First-principles data

When cubic BaCu<sub>3</sub>P<sub>3</sub> (Pm-3n) is calculated with r2SCAN, the mean atoms-in-molecules (AIM) basin volume for Ba is 25.7 Å³, the mean atoms-in-molecules (AIM) basin volume for Cu is 13.9 Å³ and the mean atoms-in-molecules (AIM) basin volume for P is 21.5 Å³.
We ran r2SCAN on monoclinic Ti<sub>3</sub>Ta<sub>2</sub>Nb<sub>2</sub> (C2/m) and found that its mean atoms-in-molecules (AIM) basin volume for Ti is 13.8 Å³, its mean atoms-in-molecules (AIM) basin volume for Ta is 22.8 Å³ and its mean atoms-in-molecules (AIM) basin volume for Nb is 18.7 Å³.
We ran r2SCAN on hexagonal Cs<sub>3</sub>Mo<sub>2</sub>O<sub>6</sub>F<sub>3</sub> (P6<sub>3</sub>/mmc) and found that its mean atoms-in-molecules (AIM) basin volume for Cs is 34.7 Å³, its mean atoms-in-molecules (AIM) basin volume for Mo is 9.3 Å³, its mean atoms-in-molecules (AIM) basin volume for O is 17.0 Å³ and its mean atoms-in-molecules (AIM) basin volume for F is 14.9 Å³.
We ran r2SCAN on Ni2AuIn (Fm-3m) and found that its mean atoms-in-molecules (AIM) basin volume for Ni is 11.9 Å³, its mean atoms-in-molecules (AIM) basin volume for Au is 18.7 Å³ and its mean atoms-in-molecules (AIM) basin volume for In is 14.9 Å³.
We ran r2SCAN+U on tetragonal Rb<sub>2</sub>NaNiF<sub>6</sub> (I4/mmm) and found that its mean atoms-in-molecules (AIM) basin volume for Rb is 22.8 Å³, its mean atoms-in-molecules (AIM) basin volume for Na is 7.9 Å³, its mean atoms-in-molecules (AIM) basin volume for Ni is 7.0 Å³ and its mean atoms-in-molecules (AIM) basin volume for F is 14.0 Å³.
When cubic LiLaPdSn (F-43m) is calculated with r2SCAN, the mean atoms-in-molecules (AIM) basin volume for Li is 3.8 Å³, the mean atoms-in-molecules (AIM) basin volume for La is 22.9 Å³, the mean atoms-in-molecules (AIM) basin volume for Pd is 24.9 Å³ and the mean atoms-in-molecules (AIM) basin volume for Sn is 32.7 Å³.
When monoclinic CsV<sub>2</sub>Br<sub>6</sub> (C2/m) is calculated with r2SCAN+U+rVV10, the mean atoms-in-molecules (AIM) basin volume for Cs is 39.3 Å³, the mean atoms-in-molecules (AIM) basin volume for V is 11.1 Å³ and the mean atoms-in-molecules (AIM) basin volume for Br is 36.5 Å³.
We ran r2SCAN on Ir$_{2}$BiO$_{6}$ (P$\bar{3}$1m, trigonal) and found that its mean atoms-in-molecules (AIM) basin volume for Bi is 17.7 Å³, its mean atoms-in-molecules (AIM) basin volume for Ir is 12.0 Å³ and its mean atoms-in-molecules (AIM) basin volume for O is 12.3 Å³.
When SrZnSi2 (Pnma) is calculated with r2SCAN, the mean atoms-in-molecules (AIM) basin volume for Sr is 18.4 Å³, the mean atoms-in-molecules (AIM) basin volume for Zn is 16.9 Å³ and the mean atoms-in-molecules (AIM) basin volume for Si is 23.4 Å³.
When YOs4P12 (Im-3) is calculated with r2SCAN, the mean atoms-in-molecules (AIM) basin volume for Y is 14.7 Å³, the mean atoms-in-molecules (AIM) basin volume for Os is 16.6 Å³ and the mean atoms-in-molecules (AIM) basin volume for P is 15.2 Å³.
We ran r2SCAN+rVV10 on orthorhombic La<sub>4</sub>NTeSe<sub>2</sub> (Cmcm) and found that its mean atoms-in-molecules (AIM) basin volume for La is 24.7 Å³, its mean atoms-in-molecules (AIM) basin volume for N is 16.5 Å³, its mean atoms-in-molecules (AIM) basin volume for Te is 45.8 Å³ and its mean atoms-in-molecules (AIM) basin volume for Se is 33.3 Å³.
We ran r2SCAN on rhombohedral Y<sub>3</sub>ScO<sub>6</sub> (R-3) and found that its mean atoms-in-molecules (AIM) basin volume for Y is 12.9 Å³, its mean atoms-in-molecules (AIM) basin volume for Sc is 8.4 Å³ and its mean atoms-in-molecules (AIM) basin volume for O is 15.6 Å³.
We ran r2SCAN on orthorhombic HfFeGa<sub>2</sub> (Pnma) and found that its mean atoms-in-molecules (AIM) basin volume for Hf is 14.9 Å³, its mean atoms-in-molecules (AIM) basin volume for Fe is 13.5 Å³ and its mean atoms-in-molecules (AIM) basin volume for Ga is 16.6 Å³.
When K$_{3}$RbCs$_{2}$I$_{6}$ (C2/m, monoclinic) is calculated with r2SCAN+rVV10, the mean atoms-in-molecules (AIM) basin volume for Cs is 41.2 Å³, the mean atoms-in-molecules (AIM) basin volume for Rb is 31.5 Å³, the mean atoms-in-molecules (AIM) basin volume for K is 23.5 Å³ and the mean atoms-in-molecules (AIM) basin volume for I is 63.8 Å³.
When rhombohedral K<sub>8</sub>Au<sub>6</sub>O (R-3) is calculated with r2SCAN, the mean atoms-in-molecules (AIM) basin volume for K is 22.7 Å³, the mean atoms-in-molecules (AIM) basin volume for Au is 48.2 Å³ and the mean atoms-in-molecules (AIM) basin volume for O is 21.5 Å³.
We ran r2SCAN+rVV10 on C9H15N3O6S (P-1) and found that its mean atoms-in-molecules (AIM) basin volume for C is 7.9 Å³, its mean atoms-in-molecules (AIM) basin volume for H is 3.5 Å³, its mean atoms-in-molecules (AIM) basin volume for O is 16.8 Å³, its mean atoms-in-molecules (AIM) basin volume for N is 14.1 Å³ and its mean atoms-in-molecules (AIM) basin volume for S is 24.1 Å³.
When orthorhombic C<sub>12</sub>H<sub>14</sub>CuN<sub>4</sub>O<sub>4</sub> (Fdd2) is calculated with r2SCAN+rVV10, the mean atoms-in-molecules (AIM) basin volume for Cu is 12.8 Å³, the mean atoms-in-molecules (AIM) basin volume for C is 8.7 Å³, the mean atoms-in-molecules (AIM) basin volume for O is 15.9 Å³, the mean atoms-in-molecules (AIM) basin volume for N is 12.3 Å³ and the mean atoms-in-molecules (AIM) basin volume for H is 6.1 Å³.
We ran r2SCAN on tetragonal Pd<sub>5</sub>Ag<sub>4</sub>Au (P4/mmm) and found that its mean atoms-in-molecules (AIM) basin volume for Pd is 16.2 Å³, its mean atoms-in-molecules (AIM) basin volume for Ag is 15.5 Å³ and its mean atoms-in-molecules (AIM) basin volume for Au is 17.1 Å³.
When triclinic Ti<sub>6</sub>PdN (P-1) is calculated with r2SCAN, the mean atoms-in-molecules (AIM) basin volume for Ti is 13.8 Å³, the mean atoms-in-molecules (AIM) basin volume for Pd is 27.1 Å³ and the mean atoms-in-molecules (AIM) basin volume for N is 11.1 Å³.
When tetragonal ZrTi<sub>4</sub>Cu (P4/mmm) is calculated with r2SCAN, the mean atoms-in-molecules (AIM) basin volume for Zr is 22.7 Å³, the mean atoms-in-molecules (AIM) basin volume for Ti is 15.1 Å³ and the mean atoms-in-molecules (AIM) basin volume for Cu is 18.3 Å³.
When hexagonal nickel carbide (P6<sub>3</sub>22) is calculated with r2SCAN, the mean atoms-in-molecules (AIM) basin volume for Ni is 10.2 Å³ and the mean atoms-in-molecules (AIM) basin volume for C is 7.6 Å³.
We ran r2SCAN on tetragonal La<sub>4</sub>Co<sub>2</sub>Ni (I-42d) and found that its mean atoms-in-molecules (AIM) basin volume for La is 24.4 Å³, its mean atoms-in-molecules (AIM) basin volume for Co is 23.5 Å³ and its mean atoms-in-molecules (AIM) basin volume for Ni is 23.9 Å³.
When orthorhombic Ca<sub>2</sub>VN<sub>3</sub> (Cmce) is calculated with r2SCAN, the mean atoms-in-molecules (AIM) basin volume for Ca is 12.6 Å³, the mean atoms-in-molecules (AIM) basin volume for V is 7.8 Å³ and the mean atoms-in-molecules (AIM) basin volume for N is 17.1 Å³.
When Ca2MgZn2 (Immm) is calculated with r2SCAN, the mean atoms-in-molecules (AIM) basin volume for Ca is 16.4 Å³, the mean atoms-in-molecules (AIM) basin volume for Mg is 16.5 Å³ and the mean atoms-in-molecules (AIM) basin volume for Zn is 37.7 Å³.
We ran r2SCAN+rVV10 on triclinic Rb<sub>2</sub>PuI<sub>6</sub> (P-1) and found that its mean atoms-in-molecules (AIM) basin volume for Rb is 31.7 Å³, its mean atoms-in-molecules (AIM) basin volume for Pu is 20.7 Å³ and its mean atoms-in-molecules (AIM) basin volume for I is 51.6 Å³.
We ran r2SCAN+U on KNiCl3 (P63cm) and found that its mean atoms-in-molecules (AIM) basin volume for K is 22.3 Å³, its mean atoms-in-molecules (AIM) basin volume for Ni is 10.0 Å³ and its mean atoms-in-molecules (AIM) basin volume for Cl is 29.5 Å³.
We ran r2SCAN on tetragonal Sr<sub>2</sub>RhPd<sub>3</sub>As<sub>4</sub> (P-4m2) and found that its mean atoms-in-molecules (AIM) basin volume for Sr is 18.0 Å³, its mean atoms-in-molecules (AIM) basin volume for Rh is 20.1 Å³, its mean atoms-in-molecules (AIM) basin volume for Pd is 19.8 Å³ and its mean atoms-in-molecules (AIM) basin volume for As is 20.4 Å³.
When monoclinic NaCuMnCl<sub>5</sub> (C2/c) is calculated with r2SCAN+U+rVV10, the mean atoms-in-molecules (AIM) basin volume for Na is 9.5 Å³, the mean atoms-in-molecules (AIM) basin volume for Cu is 13.9 Å³, the mean atoms-in-molecules (AIM) basin volume for Mn is 14.1 Å³ and the mean atoms-in-molecules (AIM) basin volume for Cl is 31.6 Å³.
We ran r2SCAN on orthorhombic Bi<sub>4</sub>Cu<sub>4</sub>Se<sub>9</sub> (Pnma) and found that its mean atoms-in-molecules (AIM) basin volume for Bi is 25.1 Å³, its mean atoms-in-molecules (AIM) basin volume for Cu is 14.3 Å³ and its mean atoms-in-molecules (AIM) basin volume for Se is 28.6 Å³.
We ran r2SCAN on monoclinic ordered Zr<sub>0.5</sub>Ti<sub>0.5</sub>O<sub>2</sub> (C2/m) and found that its mean atoms-in-molecules (AIM) basin volume for Zr is 10.7 Å³, its mean atoms-in-molecules (AIM) basin volume for Ti is 7.2 Å³ and its mean atoms-in-molecules (AIM) basin volume for O is 15.2 Å³.
We ran r2SCAN on tetragonal TiRuRh<sub>6</sub> (P4/mmm) and found that its mean atoms-in-molecules (AIM) basin volume for Ti is 8.9 Å³, its mean atoms-in-molecules (AIM) basin volume for Ru is 13.6 Å³ and its mean atoms-in-molecules (AIM) basin volume for Rh is 14.7 Å³.
When orthorhombic ScHf<sub>2</sub>CuAu<sub>2</sub>Zn<sub>3</sub> (Amm2) is calculated with r2SCAN, the mean atoms-in-molecules (AIM) basin volume for Sc is 11.0 Å³, the mean atoms-in-molecules (AIM) basin volume for Hf is 14.3 Å³, the mean atoms-in-molecules (AIM) basin volume for Cu is 16.2 Å³, the mean atoms-in-molecules (AIM) basin volume for Au is 25.4 Å³ and the mean atoms-in-molecules (AIM) basin volume for Zn is 16.0 Å³.